With MACE-MPA-0+D3(BJ) (machine-learned potential), we obtain for cubic CaSiO3 perovskite in Pm-3m (+1% uniaxial strain along [001]) an energy relative to the unstrained cell of 0.879 meV/atom and a uniaxial stress, positive in tension of 3.016 GPa.
Calculations on Ag2MgGeSe4 in I-4, #82 (+1.6% uniaxial deformation along [100]) with HSE yield a calculated smallest direct gap of 1.584 eV, an energy relative to the unstrained cell of 0.598 meV/atom and a uniaxial stress, positive in tension of 0.465 GPa.